First-principles data

formula; symmetry; theory; result
ScTi2Ga4; I4/mmm; r²SCAN; "states at the Fermi level per eV per atom of its element (Sc 3d) 0.56; states at the Fermi level per eV per atom of its element (Ti 3d) 1.02; states at the Fermi level per eV per atom of its element (Ga 4s) 0.016; states at the Fermi level per eV per atom of its element (Ga 4p) 0.17"
C8H12N6NiO6; P21/c; r2SCAN+rVV10; "electron density of states mass 12 m_e; effective density of conduction states at 300 K 1e+21 per cm³; distance to the next conduction band of its spin 0.14 eV; hole mass within layers 44 m_e; hole density of states mass 13 m_e; effective density of valence states at 300 K 1.2e+21 per cm³"
C7H5Cl2NS; P2_1/c; r2SCAN+rVV10; "mean Bader basin volume (C) 9.8 Å³; mean Bader basin volume (H) 5.5 Å³; mean Bader basin volume (N) 13.3 Å³; mean Bader basin volume (S) 31.6 Å³; mean Bader basin volume (Cl) 28.1 Å³"
SrCa2; I4/mmm; r²SCAN; "plasma frequency 3.87 eV; rms Fermi velocity 4.46 ×10⁵ m/s; resistivity times mean free path 15.6 ×10⁻¹⁶ Ω m²; lowest plasma frequency 3.72 eV; highest plasma frequency 3.95 eV; resistivity times mean free path along best axis 15.0 ×10⁻¹⁶ Ω m²"
CaNi4Cu; P-6m2; r²SCAN; "reflectance (450 nm) 55 %; reflectance (550 nm) 61 %; reflectance (633 nm) 64 %; reflectance (650 nm) 64 %"
Ti2NbAu; P4/mmm; r²SCAN; "shear modulus 46.1 GPa; Young's modulus 125 GPa; Poisson ratio 0.36; density 9.42 g/cm³; hydrostatic bulk modulus 149 GPa; universal anisotropy index 1.2"
Sc3Ag2; I4/mmm; r²SCAN; resistivity times mean free path along worst axis 84.3 ×10⁻¹⁶ Ω m²
C13H10ClI2N; C2/c; r2SCAN+rVV10; "calculated least direct gap 1.59 eV; calculated band gap with spin-orbit coupling 1.35 eV"
Zr2TaAl; P4/mmm; r²SCAN; "colour CIELAB (L*) 76; colour CIELAB (a*) 1; colour CIELAB (b*) -6; colour CIELAB (C*) 6"
K3PaV2S6; C2/m; r²SCAN; distance to the next valence band of its spin 0.00 eV
Mg15Sb; P-6m2; r²SCAN; "shear modulus 19.9 GPa; Young's modulus 51.4 GPa; Poisson ratio 0.29; density 2.23 g/cm³; hydrostatic bulk modulus 41.4 GPa; universal anisotropy index 0.16"
Ba2CeUO6; I4/m; r2SCAN+U; "electron density of states mass 3.6 m_e; effective density of conduction states at 300 K 1.7e+20 per cm³; distance to the next conduction band of its spin 0.11 eV; distance to the conduction bottom of the other spin 0.11 eV; hole density of states mass 32 m_e; effective density of valence states at 300 K 4.6e+21 per cm³"
CaAg2Sn2; I4/mmm; r²SCAN; "electrons per atom (filled shells, Ag 4d) 9.8; band centre from the Fermi level (filled shells, Ag 4d) -5.00 eV; electrons per atom (filled shells, Sn 5s) 1.6; band centre from the Fermi level (filled shells, Sn 5s) -7.54 eV; electrons per atom (filled shells, Sn 5p) 3.4; band centre from the Fermi level (filled shells, Sn 5p) -2.50 eV"
Na4CmO4; C2/m; r²SCAN; calculated least direct gap 0.64 eV
Zn2TeS; P-4m2; r²SCAN; "field gradient Vzz (Zn) -0.52 ×10²¹ V/m²; field gradient's asymmetry (Zn) 0.74; quadrupole coupling size (Zn) 1.52 MHz; highest NQR line (Zn) 0.421 MHz; field gradient Vzz (Te) 10.7 ×10²¹ V/m²; field gradient's asymmetry (Te) 0.00"
SrB2O4; Cc; HSE; "calculated least direct gap 7.56 eV; calculated band gap with spin-orbit coupling 7.48 eV"